Computed values

At the r²SCAN+rVV10 level, the etch step (*Ge)GeHF2 + HF(g) + H2O(g) → *GeH + GeHF3(g) + H2O(g) (HF breaking the last Ge-Ge back bond, with H2O as the proton's relay) on Ge(111), with one H on each top Ge atom (1.25 nm² cell) shows a lower bound on the wavenumber of the unstable (imaginary) mode at the TS of 886 cm⁻¹.
At the RPBE//rev-vdW-DF2 level, the reaction Co(CH2CHCH2)(CO)3* → Co(CO)3* + CH2CHCH2* on Co/Si-terminated CoSi(100) precovered with 15.4 H per nm² (1.56 nm² cell) (remark: an adsorbed state may be short-lived; DFT didn't follow the whole path; the reactant is unbound in this method, so this means little) shows an activation barrier relative to the adsorbed reactant of 0.67 eV.
At the r²SCAN level, an O atom (bonded to 3 In; 3.27 Å from the defect) at an O vacancy with one H 3.3 Å away (charge -1; as H on metal; the missing O was bonded to 3 In and 1 Zn; the metals nearest to the vacant site are In at 1.7 Å, In at 2.1 Å, In at 2.5 Å, In at 2.7 Å and Zn at 3.7 Å) in amorphous In-Ga-Zn oxide (In:Ga:Zn = 3:1:2) (remark: such values missed their lab check; a learned potential made the glass; it may ionize in a larger cell; metals trap two of the electrons, and in HSE06 such forms are almost never as stable as charge +1) shows an oxygen-17 quadrupolar coupling C_Q of 4.26 MHz and a η (EFG) of 0.72.
According to rev-vdW-DF2, the band of the antisymmetric deformation of CH3 bonded to Si (4 modes per cell) at the reacting site after the step O-H* + SiMe3(OMe) → O-SiMe2(OMe)* + CH4 on (101)-oriented alpha-cristobalite SiO₂ with 4.9 Q3 Si-OH surface sites per nm² (1.6 nm² cell) (remark: such values missed their lab check in r2SCAN+rVV10; the product may have lower forms) has an intensity-weighted harmonic frequency ΣI_iω_i/ΣI_i of 1404 cm⁻¹.
At the harmonic transition-state theory on r²SCAN+rVV10//rev-vdW-DF2 level, the reaction Si2H6* → 2 SiH3* on Si-terminated tetragonal MoSi2(112) precovered with 1.8 C6H6 per nm² (1.65 nm² cell) (remark: the same calculation in rev-vdW-DF2 missed its lab check on clean surfaces' barriers; an adsorbed state may be short-lived) shows a log10 k_b (s⁻¹ per site, unit coverages) at 300 °C of -4.1.
According to r²SCAN+rVV10, HBr on bare alpha-Al₂O₃(11̄02) (coverage 0.82 per nm², intact) (remark: at best metastable, as a reacted form is lower in r2SCAN+rVV10) has a q_ads (Bader, net) of 0.01 e and a change in vacuum level on adsorption of -0.40 eV.
At the TASK on r²SCAN geometries level, Ge-doped GaSb (F-43m, 2.7×10²⁰ cm⁻³, 1.56% of Sb sites substituted) (periodic array of neutral dopants, at the undoped r2SCAN+rVV10 lattice, no spin-orbit coupling) (remark: not checked against measurements) shows an E_V − E_F (undoped host with the same number of holes in jellium) of 0.175 eV.
At the r²SCAN on HSE06 geometries level, the F–vacancy complex (FO–VO) in zircon-type ZrSiO₄ (charge 0, spin 1/2, about Cs symmetry, nucleus: O with 1 Si at 1.63 Å and 2 Zr at 2.14 to 2.26 Å, 3.05 Å from the atom with the most spin, mean of 2 alike) (remark: this charge is never the stable one; the sign means little, as η is near 1) shows a ¹⁷O C_Q of -2.61 MHz.
According to r²SCAN + one-dimensional multiphonon theory with HSE06 coupling, the Al–vacancy complex (AlSi–VC) in 4H-SiC in P6₃mc, #186 (on the hexagonal site of C and the quasi-cubic site of Si, net spin 0 μB at charge +1 and 1 μB at charge 0, in a metastable form at charge +1) (remark: other routes probably dominate; such values missed their lab check badly, and real capture can be far faster) has a direct multiphonon hole capture cross-section at 300 K, charge state 0 of 1.4e-20 cm².
At the r²SCAN level, an O atom (bonded to 4 Zn; 3.98 Å from the defect) at an O vacancy holding two H (charge +2; as one H on metal and a hydroxyl; the missing O was bonded to 2 In and 2 Zn; nearest metals Zn at 1.8 Å, In at 2.4 Å, In at 2.4 Å, Zn at 2.8 Å and Zn at 3.6 Å) in amorphous oxide of In and Zn in the atomic ratio 1:5 (remark: not checked against measurements; a learned potential made the glass; without the cell's charged background, about 0.2 eV higher per unit of positive charge; with the core hole its sign may differ) shows an initial-state O 1s core-level binding energy shift relative to the O average in the defect-free film of 0.12 eV and an initial-state ΔBE(O 1s) vs. the same atom without the defect of 0.06 eV.
At the LAK ΔSCF on r²SCAN geometries level, a Ga atom (neighbours O at 1.87, 1.93, 1.98 and 2.10 Å; H at 1.54 Å; nearest metal Ga at 2.89 Å; 1.54 Å from the defect) at an O vacancy holding one H (charge -1; as H on metal; the missing O was bonded to 3 Ga; nearest metals Ga at 1.6 Å, Ga at 1.7 Å, Ga at 2.2 Å, Ga at 3.2 Å and Ga at 3.3 Å) in amorphous oxide of Ga and Zn in the atomic ratio 5:1 (remark: not checked against measurements; a learned potential made the glass; metals trap two of the electrons; without the cell's charged background, about 0.2 eV higher per unit of positive charge) shows a XPS chemical shift ΔE_b of the Ga 2p level relative to its mean in the defect-free film of -0.10 eV.
According to optB86b-vdW, two-layer MgI₂ in antiparallel alignment with one layer translated half the way from AbC AcB to AbC BaC stacking (sites lettered from the bottom, anions in capitals) (remark: not checked against measurements; sensitive to the choice of valence shells) has a ΔE vs. AbC AcB stacking of 15.08 meV per unit cell and a vdW gap d_vdW (atomic plane to atomic plane) of 3.634 angstrom.
At the r²SCAN level, a Ga atom (bonded to 4 O; 3.81 Å from the defect) at an O vacancy (charge +2; the missing O was bonded to 1 Ga and 3 Zn; nearest metals Zn at 2.5 Å, Zn at 2.7 Å, Zn at 2.8 Å, Zn at 2.9 Å and Ga at 3.0 Å) in amorphous oxide of Ga and Zn in the atomic ratio 1:2 (remark: not checked against measurements; a learned potential made the glass; includes a lasting rearrangement of the glass; without the cell's charged background, about 0.2 eV higher per unit of positive charge; with the core hole its sign may differ) shows an initial-state Ga 1s core-level binding energy shift relative to the Ga average in the defect-free film of -0.23 eV and an initial-state ΔBE(Ga 1s) vs. the same atom without the defect of 0.08 eV.
According to RPBE//rev-vdW-DF2, the bond-breaking step H₂O* → OH* + H* on fluorine-precovered ruthenium (0001), 11.8 F nm⁻² (1.02 nm² cell) (remark: not checked against measurements) has an energy of reaction with all species adsorbed separately of 1.76 eV.
At the rev-vdW-DF2 level, the band of the Si-H stretch of SiH bonded to three Si (3 modes per cell) at the reacting site before the step Si-H* + Hf(NEt2)4 → Si-Hf(NEt2)3* + HNEt2 on Si(100)-(2×1), with one H on each dimer atom (1.2 nm² cell) shows an intensity-weighted harmonic frequency ΣI_iω_i/ΣI_i of 2081 cm⁻¹.
At the r²SCAN+rVV10 level, Si₂H₆ on the bare (111) surface of bixbyite Y₂O₃ (coverage 0.52 per nm², intact) (remark: at best metastable, as a reacted form is lower in r2SCAN+rVV10; some Bader basins are ill defined) shows a q_ads (Bader, net) of 0.01 e.
At the optB86b-vdW on r²SCAN geometries level, Cd diffusing by the vacancy mechanism in HfC in Fm3̄m, #225 (on C's site, paired with a vacancy of C) (remark: not checked against measurements) shows a solute–vacancy binding energy (positive = attractive) of 0.15 eV.
According to rev-vdW-DF2, atomic Cl adsorbed on Ni/Si-terminated NiSi(111) precovered with 1.3 iPr-amd per nm² (1.54 nm² cell, iPr-amd: N,N'-diisopropylacetamidinate) has a nearest surface Si distance from adsorbate Cl of 2.13 angstrom.
According to harmonic transition-state theory on r²SCAN+rVV10//rev-vdW-DF2, the dissociation of adsorbed H₂ into 2 adsorbed H on Si-terminated TaSi₂(101̄2) precovered with Cl at 9.2 atoms/nm² (1.53 nm² cell) (remark: the same calculation in rev-vdW-DF2 missed its lab check on clean surfaces' barriers; the surface itself rearranges; the layer rearranges into a lower form than its reference; the layer has a lower arrangement that the search missed; counts from the reactant's rearranged layer; the top may be too high, as its layer is in a higher form than the reactant's; may include a further rebuilding of the surface; the layer is metastable; getting through the layer probably has a higher barrier) has a 200 °C forward rate constant, log10(k/s⁻¹) of 6.4, a 300 °C forward rate constant, log10(k/s⁻¹) of 6.9 and a 400 °C forward rate constant, log10(k/s⁻¹) of 7.2.
At the r²SCAN+rVV10 on rescaled rev-vdW-DF2 geometries level, outward diffusion of P at the Si-terminated IrSi(011) surface (axes b < a < c, 1.3 P atoms/nm², from its most stable site up to 2.15 Å deep to that on the surface) (remark: not checked against measurements; a host atom moved far off its site; metastable, as a structure with a displaced host atom lies over 1 eV lower; a lower route may have been missed; the saddle leads to a state with a displaced host atom) shows an overall classical barrier height (ZPE excluded) of 0.24 eV.
According to RPBE on r²SCAN geometries, Sn migration by the interstitial mechanism in Ti3SiC2 in P63/mmc (remark: not checked against measurements) has a migration barrier within the (001) plane of 1.34 eV and a formation energy of the highest transition state for Sn migration, referenced to bulk Sn of 2.94 eV.
At the DD-PBE0 on HSE06 geometries level, Sc on Al's site next to interstitial N in wurtzite AlN in P63mc (charge 0, spin 1/2, about Cs symmetry, nucleus: Al with 5 N at 1.88 to 2.03 Å, 2.01 Å from the atom with the most spin) (remark: the isotropic part lacks core polarization) shows an isotropic hyperfine parameter a for ²⁷Al of -42.4 MHz and a ²⁷Al dipolar hyperfine coupling b (A_∥ = a_iso + 2b) of 1.57 MHz.
At the r²SCAN level, CdTe in F4̄3m, #216 (in compression along [100], other stresses relaxed) (remark: past the first instability in r2SCAN) shows a strain energy at 30% compressive strain of 150.7 meV/atom.
According to TASK on r²SCAN geometries, Zn₂SnO₄ (P₄₁₂₂) doped with Cl on 1.56% of the O sites (7.7×10²⁰ cm⁻³) (periodic array of neutral dopants, site beside 3 Zn and 1 Sn, at the undoped r2SCAN lattice, no spin-orbit coupling) (remark: the same calculation in HSE06 missed its lab check) has a calculated Δ(E_C − E_V) of the pristine host with the same density n of jellium-compensated electrons of -0.028 eV, an upward shift of the absorption onset energy (pristine host, same electron density, uniform neutralising background) of 0.858 eV, an optical mass of the pristine host at the same free-electron density with compensating jellium of 0.414 m_0 and an unscreened Drude plasma energy with the dopants replaced by jellium at the same free-electron density of 1.60 eV.